Calculated properties

We ran HSE06 hybrid DFT on In_P near the interface of pseudomorphic In₀.₅Ga₀.₅As on InP(001) (2.1 Å deep in InP, measured from interface 1, 4-fold coordinated by In) (remark: one site in one model; this method missed its lab check) and found that its isotropic 115In hyperfine parameter at the most spin-polarized atom in charge state -1 is -89.4 MHz.